{"compound": "tetragonal RbNaO", "space_group": "P4/nmm", "method": "HSE06@PBE", "calculated smallest direct gap [eV]": 2.297}